Calculated properties

At the MS0 level, Li3AgBr2 in I4/mmm shows a volume of 20.6 Å³/atom.
At the LDA level, Cs4Br2IClF4 in No. 38 (remark: doubtful) shows a hole mass (harmonic mean over directions) of 2.199 m_e.
At the AM05 level, Ta2MoCN2 in No. 6 shows a density of states within about 0.2 eV of the Fermi level of 0.186 states/eV per atom.
According to PBEsol, Mg2Si2PAs3 in No. 5 (remark: doubtful) has a static dielectric constant of 12.3.